Calculated properties

compound, symmetry, theory, atomic volume [Å³/atom]
trigonal ScInAl2N4, #156, rSCAN, 12.6